DFT results

[rev-vdW-DF2] reaction NbF5* + Si* -> NbF4* + SiF* on silicon-terminated NbSi2(10-12) precovered with 13.7 Si/nm², 1.53 nm² surface supercell (remark: this method missed its lab check on clean surfaces' barriers; a ligand has nearly left the adsorbed molecule; the surface itself rearranges; the layer has a lower arrangement that the search missed): energy barrier measured from the isolated adsorbed reactants = 0.59 eV
[r²SCAN+rVV10//rev-vdW-DF2] elementary step Ir(1,3-cyclohexadiene)* + O* → Ir(cyclo[CH2CHCHCHCHCH])* + OH* over Ir(100), chd: 1,3-cyclohexadiene (remark: the same calculation in rev-vdW-DF2 missed its lab check): energy barrier measured from the isolated adsorbed reactants = 0.90 eV
[RPBE//rev-vdW-DF2] elementary step acac* + CH3CH2OH* -> Hacac* + CH3CH2O* on the Cu(111) surface, Hacac: acetylacetone (enol), acac: acetylacetonate (remark: a lower minimum lies just before the saddle): energy barrier measured from the isolated adsorbed reactants = 0.16 eV
[r²SCAN+rVV10//rev-vdW-DF2] the reaction SiH4* + F* → SiH3* + HF* on Si-terminated Mo3Si(110) precovered with 17.7 F per nm², 1.35 nm² cell (remark: the same calculation in rev-vdW-DF2 missed its lab check on clean surfaces' barriers; the surface itself rearranges; it may split as it lands; the layer rearranges into a higher form than its reference, and a lower one may exist; only an estimate, as no saddle converged): energy barrier measured from the isolated adsorbed reactants = 2.70 eV
[rev-vdW-DF2] reaction Ti(N(CH3)2)2Cl2* + SiI3* → Ti(N(CH3)2)2Cl* + SiClI3* on Si-terminated C49-TiSi2(021) (axes a < c < b) (remark: this method missed its lab check; the surface itself rearranges; an adsorbate has partly split; further bonds break past the saddle; the top lies below the separated reactants or products): energy barrier measured from the isolated adsorbed reactants = 1.02 eV
[optB88-vdW//rev-vdW-DF2] reaction Ru(CH2CHCHCH2)(PhEt)* + O* → Ru(PhEt)* + CH2CHCHCH2O* on Ru(0001) precovered with 7.5 O per nm², 1.59 nm² cell, PhEt: ethylbenzene (remark: the same calculation in rev-vdW-DF2 missed its lab check on clean surfaces' barriers; an adsorbate's ring lies on the surface, and has nearly left its metal; an adsorbed state may be short-lived; the barrier may be far too high, as the path may not begin at the reactant's lowest pose; only an estimate, as no saddle converged): energy barrier measured from the isolated adsorbed reactants = 2.03 eV
[r²SCAN+rVV10//rev-vdW-DF2] the reaction CH3OH* + Cl* → CH3O* + HCl* on Mo(110) precovered with 5.3 Cl per nm², 1.12 nm² cell (remark: the same calculation in rev-vdW-DF2 missed its lab check on clean surfaces' barriers; the layer rearranges into a higher form than its reference, and a lower one may exist): energy barrier measured from the isolated adsorbed reactants = 1.00 eV
[RPBE//rev-vdW-DF2] the reaction TiF* + H* → Ti* + HF* on Si/Ti-terminated Ti5Si3(0001) (remark: the program warned about an electronic state): energy barrier measured from the isolated adsorbed reactants = 2.97 eV
[optB88-vdW//rev-vdW-DF2] reaction Cu(acac)2* + H* → Cu(acac)* + Hacac* on Al-terminated θ-CuAl2(001) precovered with 16.4 H per nm², 1.83 nm² cell, Hacac: acetylacetone (enol), acac: acetylacetonate (remark: the same calculation in rev-vdW-DF2 missed its lab check on clean surfaces' barriers; the surface itself rearranges; the layer rearranges into a higher form than its reference, and a lower one may exist; may include a further rebuilding of the surface; only an estimate, as no saddle converged; further bonds break past the saddle): energy barrier measured from the isolated adsorbed reactants = 2.05 eV
[rev-vdW-DF2] reaction Ni(tmeda)Cl* + Al(CH3)3Cl* → Ni(tmeda)(CH3)Cl* + Al(CH3)2Cl* on Al/Ni-terminated NiAl(110), tmeda: tetramethylethylenediamine (remark: this method missed its lab check; a lower minimum lies just before the saddle; only an estimate, as no saddle converged; further bonds break past the saddle): energy barrier measured from the isolated adsorbed reactants = 0.90 eV
[optB88-vdW//rev-vdW-DF2] step NH3* + O* -> NH2* + OH* over Al-terminated D0₂₃ ZrAl3(110) (remark: the same calculation in rev-vdW-DF2 missed its lab check; the barrier may be too low, as DFT didn't follow the whole path): energy barrier measured from the isolated adsorbed reactants = 0.78 eV
[r²SCAN+rVV10//rev-vdW-DF2] CoCl2* + H* → CoCl* + HCl* on Al/Co-terminated CoAl(110) with 6.6 H·nm⁻² preadsorbed, 0.91 nm² surface supercell (remark: the same calculation in rev-vdW-DF2 missed its lab check on clean surfaces' barriers; the energy of spin polarization is rev-vdW-DF2's; only an estimate, as no saddle converged; the slab's lower magnetic state isn't used): energy barrier measured from the isolated adsorbed reactants = 1.43 eV, reverse activation barrier from the separately adsorbed products = 0.06 eV, difference in gas-referenced transition-state energy between the covered and clean surfaces (covered − clean) = -0.48 eV
[optB88-vdW//rev-vdW-DF2] reaction Rh(cod)(Cp)* + H* → Rh(cod)* + CpH* on Rh(111) precovered with 10.2 H per nm², 1.57 nm² cell, cod: 1,5-cyclooctadiene (remark: the same calculation in rev-vdW-DF2 missed its lab check on clean surfaces' barriers; a lower path may have been missed; only an estimate, as no saddle converged): energy barrier measured from the isolated adsorbed reactants = 0.86 eV
[RPBE//rev-vdW-DF2] the reaction MoF5* + SiCl3* → MoF4* + SiCl3F* on Si-terminated Mo5Si3(110) (remark: a much lower path may exist; further bonds break past the saddle): energy barrier measured from the isolated adsorbed reactants = 1.77 eV
[optB88-vdW//rev-vdW-DF2] the reaction PtCl2(CO)2* + Si* → PtCl(CO)2* + SiCl* on Si-terminated PtSi(011) (axes b < a < c) precovered with 15.8 Si per nm², 1.58 nm² cell (remark: the same calculation in rev-vdW-DF2 missed its lab check on clean surfaces' barriers; the surface itself rearranges; an adsorbed state may be short-lived; the search may have missed a lower arrangement of the layer; a lower path, on which other bonds change too, may exist; the barrier may be too low, as DFT didn't follow the whole path; DFT didn't follow the whole path; further bonds break past the saddle): energy barrier measured from the isolated adsorbed reactants = 1.03 eV
[optB88-vdW//rev-vdW-DF2] reaction Ni(iPr-dad)* + O* → Ni* + CH3CH(CH3)NCH(O)CHNCH(CH3)CH3* on Ni(111), iPr-dad: 1,4-diisopropyl-1,4-diazabutadiene (remark: the same calculation in rev-vdW-DF2 missed its lab check; the saddle is only one stage's, and another may be higher; DFT didn't follow the whole path): energy barrier measured from the isolated adsorbed reactants = 1.80 eV